First-principles data

BaTh2O2N2 (R-3m) / r2SCAN+rVV10 / ΔHf -2.65 eV atom⁻¹
H3AsO4 (P1), no spin / r2SCAN+rVV10 / ΔHf -1.14 eV atom⁻¹ [observed: H3AsO4 (phase not stated): formation enthalpy -906.3 kJ/mol (298 K)]